Simulation summary

Calculations on DyTiSi (P4/nmm, tetragonal) with revPBE yield a net magnetization of 1.7 μB per atom. With LAK, we obtain for Rb3TaO8 (I-42m, tetragonal) (remark: doubtful: it includes the strain energy of another functional's geometry) an E_f of -1.7 eV per atom. Calculations on La2AlNiO6 (P4/mmm) with HSE06 hybrid DFT yield a net magnetization of 0.0 μB per atom. With DFT (PBEsol), we obtain for Ni2TiAl (Fm-3m, cubic) a lowest zone-center optical phonon frequency (negative if imaginary) of 117.5 cm^-1. Calculations on ordered AlP0.5As0.5 (R3m, rhombohedral) with PET-OMat-S+D3(BJ) (machine-learned potential) yield an elastic tensor component C44 of 37.67 GPa, a VRH Poisson's ratio of 0.276, an estimated Vickers hardness (empirical correlation) of 6.436 GPa, a longitudinal acoustic velocity (polycrystalline average) of 6.678 km/s, a polycrystalline transverse sound velocity of 3.713 km/s and a ΘD (elastic) of 443.0 K. With DFT (PBEsol), we obtain for ordered PbGe0.5Sn0.5 (R3m, rhombohedral) an average DOS within approximately ±0.2 eV of the Fermi level of 0.230 states/eV per atom and an average Fermi velocity of 6.570 10⁵ m/s. Calculations on TiO2 (Pnma, orthorhombic) (+1.5% shear strain between [100] and [001]) with r2SCAN meta-GGA yield a theoretical band gap of 3.6 eV. In experiments on unstrained TiO2 (phase not stated), the band gap is 3.01 eV. Calculations on HgZnS2 (P3m1) (+2% biaxial strain in the (11-20) plane, other dimensions held) with DFT (PBEsol) (remark: doubtful: the gap is so narrow that the bands may be inverted) yield a hole effective mass mh* harmonically averaged over directions of 0.123 m_e. Calculations on LaYSc2O6 (P-3m1, trigonal) (-0.5% biaxial strain in the (0001) plane) with DFT (PBE) yield an atomic volume of 14 A^3/atom. With DFT (PBE), we obtain for vacancy-ordered double perovskite Cs2SnCl6 (Fm-3m, cubic) (remark: doubtful) a hole effective mass mh* harmonically averaged over directions of 2.283 m_e. With WC, we obtain for LiSbS2 (I41/amd, tetragonal) an energy per atom referenced to the P3m1 structure of -126.5 meV per atom. With DFT (PBE), we obtain for YSc2GaN4 (R3m, rhombohedral) (R3m order with 30% unlike pairs) an E_f of -1.3 eV per atom.